{"compound": "AgTeSe2", "space_group": "I4/mmm", "method": "r²SCAN+D4", "remark": "doubtful: the cell and its end members may not have kept one structure", "mixing energy relative to AgTe3 and AgSe3 in the Im-3m structure [meV/atom]": -29.44}